First-principles data

| formula | space group | theory | density of states within about 0.2 eV of the Fermi level [states/eV per atom] | mean Fermi velocity [10⁵ m/s] |
|---|---|---|---|---|
| HgMoIr₂ intermetallic | P4/mmm | GW (G₀W₀@PBEsol) | 0.524 | 6.691 |